Calculated properties

O vacancy near the interface of HfO2 on SiO2 on Si(001), 0.2 Å into the Si from interface 4, the lower (001) face of Si against SiO2, at a site bonded to 2 Si, Fermi level at the VBM of Si, against O2 molecules by HSE06 hybrid DFT (remark: one site in one model; not checked against measurements) -> formation energy of the 0 charge state 4.50 eV, formation energy of the -1 charge state 7.14 eV, formation energy of the -2 charge state 8.44 eV
chlorine incorporated in place of oxygen in an amorphous InGaZnO4 network quenched at 270 kelvin per picosecond, host O site with Ga/Zn/Zn/In neighbours originally at 1.87/2.03/2.05/2.26 Å, EF at CB minimum, w.r.t. ½Cl2 and ½O2 by HSE06 hybrid DFT (remark: a learned potential made the glass; not checked against measurements; one site in one model; includes a lasting rearrangement of the glass) -> energy required to form the defect in charge state +1 1.76 eV
amorphous indium gallium zinc oxide (In:Ga:Zn = 3:1:2 in atomic ratio) with interstitial oxygen, at a site where it rests at charge 0 as a peroxide ion, with O bonded to Ga at 1.95 Å, Zn at 2.38 Å, and O bonded to Zn at 1.98 Å, In at 2.40 Å, In at 2.50 Å, Fermi level at the conduction band minimum, against ½O2 by HSE06 hybrid DFT (remark: a learned potential made the glass; not checked against measurements, and a related check on crystals missed; a single hole may be bound too weakly; one site in one model; includes a lasting rearrangement of the glass) -> energy required to form the defect in charge state -1 0.33 eV
ZnI/Cu(111) by rev-vdW-DF2 (remark: this method missed its lab check; some starts fell apart, so it may be short-lived) -> E_f [reference phases: Zn(s), HI(g), H2(g)] -1.53 eV